First-principles data

We ran r2SCAN on Ir substituting for Co (next to 4 Al and 4 Co) in Co3Al (Fm-3m) (1 in 24) and found that its substitution energy is -0.41 eV.
We ran r2SCAN on a (100) slab of Mg₃SSe₂ (Immm) (9.5 Å thick film) and found that its valence band maximum below the vacuum level is 5.07 eV.